At the rSCAN level, the hafnium vanadium carbide Hf2VC3 [#12] (remark: doubtful: it includes the strain energy of another functional's geometry) shows an energy relative to the P2/m order of -47.21 meV/atom.

According to r2SCAN+rVV10, ordered W0.75Mo0.25Se0.75Te1.25 [#6] has a density of states within about 0.4 eV of the Fermi level of 0.224 states/eV per atom.

According to revTPSS, GeSi4C5 [P3m1] has a calculated band gap of 1.49 eV.

At the SCAN level, LiFeS2O8 [#12] (under an applied pressure of 6 GPa) shows a net magnetic moment of 0.42 μB per atom.

According to HSEsol, ordered CdS0.5Se0.5 [#8] has a calculated band gap of 1.60 eV.

According to PET-OMAD-S+D3(BJ) (machine-learned potential), ordered In0.25Ga0.5Al0.25As [#115] (uniaxial [100] strain of -3.6%) (remark: without LO-TO splitting) has a highest zone-center phonon frequency of 382 cm⁻¹.

At the DFT (LDA) level, ordered Sn0.5Si0.5O2 [#187] shows a lowest optical phonon at the zone centre (negative if imaginary) of -118.2 cm⁻¹.

According to DFT (PBE), Ga4N3P [P3m1] (-3% biaxial strain in the (10-10) plane) has a volume of 13.2 Å³ per atom.